Calculated properties

Formula  Symmetry  Case  Functional  Remark  Result  measured
(0 0 1) tetragonal Na4OBr2 surface  I4/mmm  21.8 Å film  DFT (PBE)  doubtful: the cell may not be fully relaxed  EA 2.02 eV  -
trigonal GaInNAs  P3m1  -  r2SCAN+D3(BJ)  -  theoretical band gap Eg 0.00 eV  -
(1 0 0) monoclinic NiNaO2 surface  -  7.5 Å film  SevenNet-0 (machine-learned potential)  -  specific surface energy 1.02 J/m2  -
TaMo3Se8  Cm  -  vdW-DF-C09  doubtful: it includes the strain energy of another functional's geometry  E_f -0.70 eV/atom  -
(0001) C40 TaGe2 surface  -  6.7 Å film  r2SCAN meta-GGA  doubtful: it includes the strain energy of another functional's geometry  specific surface energy 1.92 J/m2  -
trigonal Al4TeSe2S  P3m1  antimony substitutional on selenium (Sb_{Se}) (site 1 of 2), 1 in 8  DFT-LDA  doubtful: the moment doesn't fit the electron count, so bands are partly filled on this k-mesh  net spin magnetic moment per cell 0.550 μB; largest atomic spin magnetic moment 0.134 μB  -
alpha-MgCl2  R-3m  atomically thin sheet, 1 layer  PBE+D3(BJ)  -  EA 2.14 eV  -
(11-20) rhombohedral SnGeSeTe surface  R3m  4.2 Å film  DFT (PBEsol)  -  ionization energy 4.70 eV  -
hexagonal W2SSe3  P-6m2  iodine substitutional on selenium (I_{Se}) (site 3 of 3), 1 in 18  optB88-vdW  doubtful: the moment doesn't fit the electron count, so bands are partly filled on this k-mesh  theoretical HOMO-LUMO energy gap ΔEHL 0.000 eV  -
CdHgZnTe3  Imm2  (010) surface, 4.6 Å film  HSE06@PBE  -  theoretical band gap Eg 2.26 eV  -
cubic ReBa2NaO6  Fm-3m  -  DFT (PBEsol)  -  static εr 24.3  -
cobalt blue (Al2CoO4)  -  neutral missing cobalt atom (v_{Co}), 28-atom cell  AM05  -  net spin magnetic moment per cell 3.049 μB; largest atomic spin magnetic moment 2.791 μB  -
LuS  -  (001) slab, about 11 Å thick, with Sc for the outermost Lu  r2SCAN meta-GGA  -  work function 2.78 eV  -
Ni2Cu3  Immm  -  vdW-DF-C09  -  E_f 0.04 eV/atom  -
(1 0 0) orthorhombic WMoSi4 surface  Cmmm  9.0 Å film  DFT (PBEsol)  -  mean nearest-neighbour distance 2.529 Å; slab thickness between the outermost nuclei 6.824 Å; shortest nearest-neighbor distance 2.501 Å  -
tetragonal GeSiO4  I4_1md  -  r2SCAN meta-GGA  -  volume 8.5 Å3/atom  -
trigonal Zr3Hf3O2  P321  -  SCAN  -  theoretical band gap Eg 0.00 eV  -
(0 1 0) monoclinic GaInS3 surface  Cm  3.8 Å film  DFT (PBEsol)  doubtful: it includes the strain energy of another functional's geometry  specific surface energy 0.32 J/m2  -
orthorhombic Al2Ga2CdMgO8  Imm2  -  mBJ  -  theoretical widest band gap in the vicinity of the Fermi level 4.705 eV; theoretical HOMO-LUMO energy gap ΔEHL 4.705 eV  -
(1 0 0) tetragonal WO3 surface  P4/ncc  13.1 Å film  HSE06 hybrid DFT  -  ionization energy 9.73 eV  -
(0001) CrSi2-type Sn2Hf surface  -  5.1 Å film  DFT (PBEsol)  -  mean nearest-neighbour distance 2.872 Å; slab thickness between the outermost nuclei 2.777 Å; shortest nearest-neighbor distance 2.872 Å  -
(1 1 0) orthorhombic CrB4 surface  Immm  9.7 Å film  WC  doubtful  D(E) averaged from about 0.2 eV below to about 0.2 eV above EF 0.320 states/eV per atom  -
Ge2STe  Cm  (010) surface, 8.1 Å film  DFT-LDA  -  ionization energy 5.17 eV  -
GaP  I-4m2  Sn substituting for Ga, under +2.4% of biaxial strain in the (001) plane, 1 in 16  DFT-LDA  -  theoretical widest band gap in the vicinity of the Fermi level 1.088 eV; theoretical HOMO-LUMO energy gap ΔEHL 0.000 eV  undoped GaP (phase not stated): band gap 2.25 eV (300 K, thermal band gap)
orthorhombic Si8GeCSn6  Amm2  -  PET-MAD-S 1.6 (machine-learned potential)  -  volume 23.6 Å3/atom  -
(0 0 1) tetragonal SnF2 surface  P4_12_12  6.3 Å film  HSE06@PBE  -  theoretical band gap Eg 3.83 eV  -
tetragonal CuSnO2  P4mm  atomically thin sheet, 3 layers  PBE+D3(BJ)  -  cleavage energy Ecl 0.39 J/m2  -
monoclinic Ge4SSe3  Pm  -  rev-vdW-DF2  -  B0 30 GPa  -
4H-Ag  P63/mmc  (0001) surface, 12.1 Å film  PET-OMAD-S (machine-learned potential)  -  specific surface energy 0.98 J/m2  Ag (Fm-3m): mean surface energy 1.12 J/m² (at the melting point)
orthorhombic Bi2Se3  Pnma  neutral antisite bismuth on the selenium sublattice (Bi_{Se}) (site 2 of 3), 40-atom cell  PBE+D3(BJ)  -  theoretical HOMO-LUMO energy gap ΔEHL 0.000 eV  -
monoclinic Pb4MgSe3Te2  Cm  -  DFT (PBE)  -  E_f -0.58 eV/atom  -
trigonal Sn2Si6C7Ge  P3m1  -  DFT (PBEsol)  -  D(E) averaged from about 0.4 eV below to about 0.4 eV above EF 0.113 states/eV per atom  -